optPBE-vdW predicts that the (100) surface of FePdNi4 [C2/m] (15.1 Å film) has a vacuum work function of 4.75 eV.